Relaxed structures from a DFT study of Mo on Cd's site in CdTe (F-43m)

They can include metastable forms and reference structures, such as a clean host or a free molecule. Learned potentials proposed many of the starting structures, and made any amorphous part.

A periodic cell (Cd107MoTe108, charge +1, net moment 3 μB), relaxed in HSE06:
216
Lattice="0 0 19.6721 0 19.6724 0 -19.6724 0 0" pbc="T T T"
Cd -13.083 -0.002 0.007
Cd -16.393 3.249 0.001
Cd -9.836 3.287 0
Cd -3.288 3.257 -0.002
Cd -13.128 6.547 0.005
Cd 0 6.556 0
Cd -16.397 9.833 0.001
Cd -9.837 9.845 0.001
Cd -3.276 9.833 -0.001
Cd -6.531 13.135 0.003
Cd 0.001 13.104 0.001
Cd -16.409 16.436 0.049
Cd -9.836 16.385 0
Te -1.505 18.174 1.514
Te -11.464 1.642 1.646
Te -4.931 1.632 1.626
Te -14.773 4.891 1.645
Te -8.193 4.92 1.636
Te -1.622 4.875 1.622
Te -18.035 8.188 1.637
Te -11.481 8.194 1.634
Te -4.903 8.182 1.635
Te -14.76 11.477 1.637
Te -8.174 11.48 1.631
Te -1.637 11.474 1.638
Te -11.468 14.74 1.636
Te -18.037 14.758 1.636
Te -4.873 14.802 1.623
Te -8.202 18.029 1.641
Te -17.988 1.482 1.685
Te -14.714 18.026 1.654
Cd -3.265 0.048 3.266
Cd 0.001 3.25 3.28
Cd -13.096 3.284 3.282
Cd -6.564 3.285 3.282
Cd -3.267 6.535 3.267
Cd -16.392 6.56 3.28
Cd -9.831 6.567 3.276
Cd -13.114 9.838 3.276
Cd -6.542 9.834 3.271
Cd 0.001 9.833 3.276
Cd -16.388 13.112 3.284
Cd -9.822 13.103 3.277
Cd -3.267 13.129 3.267
Cd -19.623 16.436 3.264
Cd -13.085 16.365 3.295
Cd -6.551 16.397 3.27
Cd -9.833 19.669 3.287
Cd -16.275 19.596 3.397
Te -8.191 1.637 4.917
Te -1.625 1.631 4.932
Te -18.027 4.891 4.9
Te -11.467 4.926 4.919
Te -4.912 4.913 4.913
Te -14.756 8.197 4.916
Te -8.187 8.203 4.912
Te -1.634 8.182 4.904
Te -18.036 11.477 4.912
Te -11.47 11.473 4.915
Te -4.902 11.484 4.902
Te -14.749 14.746 4.923
Te -8.183 14.755 4.909
Te -1.623 14.8 4.876
Te -11.466 18.026 4.926
Te -4.88 18.041 4.88
Te -14.714 1.657 4.959
Te -18.018 18.026 4.959
Cd -19.667 6.547 6.545
Cd -3.27 9.834 6.542
Cd -6.55 13.11 6.55
Cd -0.002 13.134 6.532
Cd -6.539 19.668 6.539
Cd -19.665 -0.002 6.59
Cd -16.39 3.284 6.576
Cd -9.831 3.282 6.558
Cd -3.282 3.285 6.564
Cd -13.113 6.563 6.559
Cd -6.553 6.562 6.552
Cd -16.396 9.838 6.559
Cd -9.831 9.835 6.557
Cd -13.108 13.105 6.564
Cd -16.377 16.364 6.588
Cd -9.825 16.384 6.56
Cd -3.27 16.397 6.551
Cd -13.088 19.66 6.584
Te -18.026 1.642 8.209
Te -11.465 1.645 8.207
Te -4.917 1.637 8.192
Te -14.753 4.926 8.205
Te -8.193 4.925 8.192
Te -1.636 4.92 8.193
Te -18.038 8.194 8.191
Te -11.475 8.201 8.198
Te -4.912 8.203 8.187
Te -14.757 11.473 8.202
Te -8.192 11.478 8.192
Te -1.63 11.48 8.175
Te -18.036 14.739 8.205
Te -11.473 14.753 8.2
Te -4.908 14.755 8.184
Te -14.747 18.027 8.206
Te -8.185 18.035 8.186
Te -1.64 18.028 8.204
Cd -13.114 3.282 9.842
Cd -6.56 3.282 9.829
Cd 0 3.287 9.836
Cd -16.397 6.567 9.841
Cd -9.837 6.56 9.836
Cd -3.276 6.568 9.83
Cd -13.116 9.835 9.841
Cd -6.556 9.835 9.831
Cd 0.001 9.844 9.835
Cd -9.836 13.109 9.836
Cd -3.276 13.104 9.822
Cd -13.112 16.384 9.848
Cd -6.559 16.384 9.825
Cd 0 16.385 9.836
Cd -16.385 19.669 9.839
Cd -9.837 19.661 9.836
Cd -3.287 19.669 9.834
Cd -16.396 13.103 9.851
Te -14.755 1.637 11.481
Te -8.208 1.646 11.464
Te -1.646 1.643 11.464
Te -18.036 4.92 11.479
Te -11.48 4.925 11.479
Te -4.92 4.928 11.466
Te -14.761 8.203 11.485
Te -8.198 8.201 11.474
Te -1.634 8.196 11.479
Te -18.042 11.48 11.498
Te -11.48 11.478 11.48
Te -4.915 11.474 11.471
Te -1.636 14.74 11.469
Te -14.763 14.755 11.489
Te -8.199 14.753 11.474
Te -18.032 18.029 11.47
Te -11.487 18.035 11.488
Te -4.925 18.027 11.468
Cd -0.007 -0.001 13.082
Cd -16.39 3.285 13.108
Cd -9.843 3.282 13.113
Cd -3.284 3.286 13.094
Cd -13.12 6.562 13.12
Cd -6.56 6.563 13.112
Cd -0.005 6.551 13.124
Cd -16.402 9.834 13.13
Cd -9.841 9.835 13.116
Cd -3.276 9.84 13.113
Cd -19.67 13.135 13.141
Cd -13.123 13.11 13.123
Cd -6.564 13.106 13.109
Cd -16.402 16.397 13.121
Cd -9.847 16.384 13.113
Cd -3.294 16.366 13.087
Cd -13.133 19.668 13.133
Cd -6.586 19.661 13.086
Te -18.047 1.632 14.741
Te -4.961 1.66 14.711
Te -8.204 18.027 14.748
Te -1.653 18.029 14.717
Te -11.481 1.637 14.755
Te -14.76 4.913 14.76
Te -8.207 4.928 14.752
Te -1.647 4.897 14.768
Te -18.037 8.182 14.769
Te -11.485 8.203 14.76
Te -4.917 8.2 14.755
Te -14.77 11.484 14.771
Te -8.202 11.474 14.757
Te -1.636 11.478 14.761
Te -4.922 14.747 14.751
Te -18.05 14.802 14.799
Te -11.489 14.755 14.764
Te -14.792 18.041 14.793
Cd -3.398 19.602 16.274
Cd -16.407 0.048 16.406
Cd -13.109 3.285 16.391
Cd -6.578 3.286 16.389
Cd -0.002 3.257 16.384
Cd -16.405 6.535 16.405
Cd -9.842 6.568 16.396
Cd -3.281 6.562 16.391
Cd -13.13 9.834 16.402
Cd -6.559 9.84 16.396
Cd -0.001 9.833 16.396
Cd -16.405 13.129 16.405
Cd -9.85 13.104 16.396
Cd -3.283 13.114 16.39
Cd -13.121 16.397 16.402
Cd -6.585 16.367 16.379
Cd -0.048 16.44 16.412
Cd -9.839 19.669 16.385
Te -1.691 1.501 17.982
Te -14.741 1.631 18.047
Te -8.208 1.643 18.026
Te -18.051 4.875 18.05
Te -11.48 4.92 18.037
Te -4.904 4.897 18.025
Te -14.768 8.182 18.038
Te -8.193 8.196 18.038
Te -1.637 8.189 18.035
Te -18.035 11.474 18.035
Te -11.497 11.48 18.042
Te -4.911 11.478 18.036
Te -8.203 14.741 18.037
Te -14.797 14.8 18.05
Te -1.633 14.76 18.039
Te -11.469 18.028 18.032
Te -4.955 18.029 18.02
Te -18.159 18.174 18.166
Cd -3.259 16.44 19.625
Cd -6.59 -0.001 19.665
Mo -0.004 0.176 19.667
Cd -6.548 6.551 19.667
Cd -13.14 13.134 19.67
